Simulation summary

formula; system; theory; remark; shortest bond length between an O atom of the adsorbate and an Pt atom of the surface [Å]; maximum adsorption-induced O–H bond length change [Å]
OH adsorbed on bare Pt(111); coverage 0.94 per nm², intact; r²SCAN+rVV10; the program warned about an electronic state; 2.13; -0.003